1. Ti5Ta5N8 (space group P63/mmc): DFT-r2SCAN cohesive energy 7.18 eV/atom, states at Fermi level 0.308 per eV per atom
2. iron(III) fluoride (FeF3) (space group P42/mnm): r2SCAN+U net moment 0.00 μB per atom
3. BaCoGaN2 (space group P21): DFT-r2SCAN net moment 0.00 μB per atom
4. MgBePN3 (space group Cc): DFT-r2SCAN density 3.19 g/cm³, energy above competing phases 93 meV/atom, cohesive energy 4.93 eV/atom
5. chalcopyrite In0.5Al0.5As (space group I-42d): DFT-r2SCAN density 4.76 g/cm³, energy above competing phases 2 meV/atom, cohesive energy 3.44 eV/atom
6. Ir(NO2)3 (space group R-3): DFT-HSE06 calculated least direct gap 3.30 eV
7. ScMoSbO6 (space group C2/c): r2SCAN+rVV10 volume 12.7 Å³ per atom
8. ZnIn2As2Te (space group Cc): DFT-r2SCAN energy of formation -0.43 eV per atom